Computed values

| formula | space group | case | method | remark | result |
|---|---|---|---|---|---|
| zincblende SiGe | - | Zn atom occupying a Si lattice site (ZnSi), atomically ordered alloy, global-minimum geometry for each charge state q | DD-r2SCAN | not checked against measurements | ΔV_rel (q = -2, E_F = E_V) 3.0 Å^3; relaxation volume for q = -2, E_F at the CBM 8.3 Å^3; strain derivative of the defect formation energy, dE_f/dε, for biaxial tension in the (001) plane, q = -2, E_F at the VBM -21 meV/%; slope of defect formation energy vs. tensile strain, uniaxial stress along [110], charge -2, Fermi level at the valence band edge -10 meV/% |
| CH2NH adsorbate on Mo5Si3(110), Si-terminated | - | - | RPBE//rev-vdW-DF2 | the same calculation in rev-vdW-DF2 missed its lab check | E_ads (negative if bound) -1.39 eV; E_form (ref. CH4(g), NH3(g), H2(g)) 1.07 eV |
| the gas-phase ion-pair formation e⁻ + HfCp2F2 → HfCp2F⁺ + F⁻ + e⁻ | - | - | ωB97M-V//ωB97X-D3(BJ) | not checked against measurements | thermodynamic energy threshold E_thr at 0 K 8.73 eV |
| α-quartz silicon dioxide | P3_221 | Mg atom occupying a Si lattice site adjacent to a N atom occupying an O lattice site (MgSi–NO), charge +1, spin 1, about C1 symmetry, nucleus: Si with 3 O at 1.59 to 1.60 Å and 1 N at 1.93 Å, 1.93 Å from the atom with the most spin | hybrid DFT (HSE06) | the isotropic part lacks core polarization | isotropic HFCC of ²⁹Si -19.3 MHz; ²⁹Si anisotropic hyperfine parameter b (with A∥ = a + 2b) -2.74 MHz |
| reaction of SiF3(OAs(OH)2) with H2O in water to yield As(OH)3 and SiF3(OH) | - | solutes in molecular (undissociated) form, 1 M in pure water, implicit solvation only | PBE0-D3(BJ)/SMD//B3LYP-D4 | checked against only a few measurements | Gibbs free energy of reaction at 25 °C -5.0 kJ mol⁻¹ |
| Cd in fcc Cu: grain-boundary diffusion, Σ9 (221)[1-10] symmetric tilt | - | - | DFT (r2SCAN) | this method missed its lab check | segregation energy, E_seg, with respect to the most stable bulk site in Cu (negative for attraction) -0.41 eV |
| polar orthorhombic ZrO2 (space group Pca2_1) with 3.12% of the cations replaced by Ta and 1.56% of the anions replaced by N | - | no applied stress, one quasirandom Zr31TaO63N supercell, single-domain homogeneous reversal by way of the T phase (P4_2/nmc) | DFT-PBEsol | the same calculation in r2SCAN+rVV10 missed its lab check; real films switch at far lower fields | E_c,int from the path's maximum slope, forward direction 10.8 MV/cm; backward intrinsic coercive field (maximum-slope estimate from the switching path) 11.3 MV/cm |
| bare (110) face of tungsten | - | reaction Hf(NMe2)4 → C8H23HfN4* + H* (by C-H scission; Hf(NMe2)4 = tetrakis(dimethylamido)hafnium) at a full inhibitor layer of trimethoxy(propyl)silane (bound by Si(nPr)(OMe)3 → SiC5H13O2* + CH2O* + ½ H2; 2.0 per nm²), 1.48 nm² supercell, gas pressure 10 Pa | transition-state theory on rev-vdW-DF2//r2SCAN+rVV10 | not checked against measurements; an unconfirmed saddle; assumes that the H is carried off; the inhibitors move aside, over an unknown barrier; with estimated vibrations | log10 of the net rate per site in s⁻¹ at 150 °C, ignoring competing reactions -14.7; log10 of the net rate per site in s⁻¹ at 250 °C, ignoring competing reactions -13.2; log10 of the net rate per site in s⁻¹ at 350 °C, ignoring competing reactions -12.1 |
| amorphous In-Ga-Zn oxide (In:Ga:Zn = 3:1:2) | - | O atom (bonded to 2 In and 2 Zn; to 3 In and 1 Zn without the defect; 2.55 Å from the defect) at interstitial H (charge -1; as H on metal; nearest metals In at 1.8 Å, In at 2.1 Å, Zn at 2.6 Å, Ga at 3.1 Å and In at 3.2 Å) | DFT (r2SCAN) | such values missed their lab check; a learned potential made the glass; usually not the lowest form at this charge | C_Q(¹⁷O) -3.33 MHz; η_Q 0.47 |
| anatase TiO2 with 1 B for Ti and 1 F for O in 8 formula units | - | lowest arrangement found, stress-free, space group P1 | r2SCAN+rVV10 | not checked against measurements | average length of the bonds to boron 1.379 Å; shortest bond distance involving boron 1.364 Å; effective number of nearest neighbors around B 3; largest boron shift from the ideal position 1.13 Å; average length of the bonds to titanium 1.934 Å; shortest bond distance involving titanium 1.799 Å |
| splitting of a free GeCl2Br2 molecule into neutral GeCl2Br and Br fragments | - | - | PBE0-D3(BJ)//ωB97X-D3(BJ) | not checked against measurements | bond strength (BDE, 0 K) 3.10 eV |
| perovskite-phase SrTiO3 with Sn occupying 3 of the Ti sites in 8 formula units | - | one SQS supercell relaxed to zero stress, P1 symmetry, pseudocubic a ≤ b ≤ c | DFT (LDA) | the same calculation in r2SCAN+rVV10 missed its lab check; functionals disagree on how polar it is; the cell is polar, so this may be a frozen ferroelectric's response; omits the quantum motion that keeps real SrTiO3 non-polar | a-axis soft-mode frequency 60 cm⁻¹; polar soft-mode frequency ω_SM along b 60 cm⁻¹; ω_soft (E ∥ c) 87 cm⁻¹; ratio of the soft-mode dielectric strength to the ionic permittivity along a 0.11; relative contribution of the soft mode to the lattice dielectric constant along b 0.33; relative contribution of the soft mode to the lattice dielectric constant along c 0.14 |
| sodium thallide | Cmcm | DFT structure at the r2SCAN level, a axis longest and c shortest | PBEsol + Boltzmann transport with a constant relaxation time | the same calculation in r2SCAN missed its lab check on Hall coefficients for a constant mean free path; a component's sign depends on the scattering that is assumed; so anisotropic that a polycrystal's value can lie far from the mean | normal Hall coefficient at 295 K (low field along a, negative for n-type conduction) -1.15 ×10⁻¹⁰ m³/C; low-field ordinary Hall constant at 295 K for a field applied along the b direction (positive if hole-like) -4.89 ×10⁻¹⁰ m³/C; weak-field ordinary Hall constant at 295 K for a c-axis field (positive if hole-like) -0.551 ×10⁻¹⁰ m³/C; direction-averaged ordinary low-field Hall coefficient R_H at 295 K (negative for electrons) -2.20 ×10⁻¹⁰ m³/C |
| N on O's site in amorphous In-Ga-Zn oxide (In:Ga:Zn = 2:3:1) | - | at an O site originally bonded to Ga at 1.91 Å, Zn at 1.95 Å, Zn at 1.98 Å, In at 2.20 Å | DD-PBE0 | a learned potential made the glass; not checked against measurements, and a related check on crystals missed; a single hole may be bound too weakly; one site in one model; includes a lasting rearrangement of the glass | (+/0) level's depth below the conduction band minimum 1.17 eV; (+/0) level relative to the valence band maximum 2.58 eV |
| HF on GaN(0001) covered by Cl at three-quarters of a monolayer, counted per top Ga atom | - | not dissociated, surface concentration 0.95E14 cm-2 | HSE06-D3//r2SCAN+rVV10 | not checked against measurements; distant slab atoms move, so it may depend on the cell's size; the slab has an unscreened polarization field | adsorption energy E_ads (negative = exothermic) -0.39 eV |
| gallium(III) phosphide | F-43m | Zn_Ga at the Ga core of the 90° Shockley partial dislocation, Burgers vector 1/6⟨112⟩, line along ⟨110⟩, glide plane (111), core structure: glide set, with the double-period reconstruction, one defect per 15.4 Å of line | HSE06 on r2SCAN geometries | not checked against measurements; includes the potential of a charged line, which depends on the cell | ε(+1/-1) − E_VBM,bulk at the core 1.21 eV |
| gas-phase reaction TiCl(OMe)3 → Ti(OMe)3 + Cl | - | - | ωB97M(2)//PBE0-D3(BJ) | - | BDE at 298 K 421.1 kJ mol⁻¹ |
| gas-phase ligand-exchange reaction TaBr5 + Si2H6 → TaHBr4 + SiH3SiH2Br | - | - | ωB97M-V//ωB97X-D3(BJ) | not checked against measurements | activation enthalpy at 298 K relative to the separated reactants on the singlet surface 64.2 kJ mol⁻¹ |
| the gas-phase reaction BiCl2(OiPr) → BiCl2 + OiPr | - | - | CCSD(T)//PBE0-D3(BJ) | not checked against measurements | BDE at 298 K 271.2 kJ mol⁻¹ |
| freestanding ZnO thin film with (10-10) orientation and 6 cation layers derived from the wurtzite structure (P63mc) | - | (2×1) surface cell, 1 extra O in peroxide form per face per 34 Å² | r2SCAN+rVV10 | not checked against measurements | normalised mid-film polar displacement δ/δ_bulk along the bulk displacement direction 100 %; in-plane polar displacement of cations relative to anions at the film centre (magnitude) 0.626 Å; magnitude of the out-of-plane cation–anion polar displacement at the film center 0.000 Å |
| amorphous ternary oxide containing indium and gallium in a mole ratio of 2 to 1 | - | O atom (bonded to 2 In and 1 Ga; 3.61 Å from the defect) at interstitial H (charge -1; as H on metal; nearest metals Ga at 1.8 Å, In at 1.8 Å, In at 2.9 Å, Ga at 3.0 Å and Ga at 3.3 Å) | DFT (r2SCAN) | not checked against measurements; a learned potential made the glass; usually not the lowest form at this charge; without the cell's charged background, about 0.2 eV higher per unit of positive charge; with the core hole its sign may differ | initial-state O 1s core-level shift (CLS) from the mean O binding energy in the defect-free film -0.51 eV; initial-state ΔBE(O 1s) vs. the same atom without the defect 0.01 eV |
| amorphous ternary oxide containing indium and gallium in a mole ratio of 1 to 1 | - | In atom (bonded to 5 O and 1 H; to 6 O without the defect; 2.09 Å from the defect) at an O vacancy holding one H (charge -1; as H on metal; the missing O was bonded to 1 In and 2 Ga; nearest metals In at 1.5 Å, Ga at 1.7 Å, Ga at 2.7 Å, Ga at 3.5 Å and In at 3.7 Å) | DFT (r2SCAN) | not checked against measurements; a learned potential made the glass; metals trap two of the electrons, and in HSE06 such forms are almost never as stable as charge +1; without the cell's charged background, about 0.2 eV higher per unit of positive charge; with the core hole its sign may differ | initial-state In 1s core-level shift (CLS) from the mean In binding energy in the defect-free film 0.24 eV; initial-state ΔBE(In 1s) vs. the same atom without the defect -0.08 eV |
| WCl4 on the Si-precovered (14.5 atoms nm⁻²), Si-terminated tetragonal WSi2(112) surface | - | 1.24 nm² of surface per periodic cell | optB88-vdW//rev-vdW-DF2 | the same calculation in rev-vdW-DF2 missed its lab check on clean surfaces; the surface itself rearranges; an adsorbed state may be short-lived; the search may have missed a lower arrangement of the layer | E_ads (negative if bound) -3.14 eV |
| a-Si3N4 slab terminated by NH2 (4.3 nm⁻²) and NH (4.3 nm⁻²) | - | thiophene adsorbed, cell footprint 1.16 nm² | r2SCAN+rVV10 | one patch of a glass that a learned potential made; the slab has a lower form | difference in cell dipole moment, after minus before adsorption (positive if its positive end points outward) -0.04 e Å; zero-point energy (ZPE) contribution to the adsorption energy 0.02 eV; ΔS_ads^harm at 250 °C, 1 bar -143 J/(mol K) |